Calculated properties

Σ79 (11 1 6)[11-2] symmetric tilt grain boundary in bcc W / r²SCAN / closest W-W approach: 2.43 angstrom